First-principles data

Calculations on the aqueous oxidation of the Si-Si bond of SiH2(OH)-SiH2BH3⁻ (a cluster model of boron-doped silicon) by HO2⁻ (microsolvated by 3 additional H2O, c(etchant) = 1 mol/L, oxidation in multiple steps) with LC-ωPBE-D3(BJ)/SMD//B3LYP-D4 (remark: this method missed its lab check; the change with temperature is unreliable; continuum solvation is poor at so high a charge) yield a base-10 logarithm of the per-bond Eyring rate in s⁻¹ at 80 °C and an etchant concentration of 1 mol L⁻¹ of -0.3.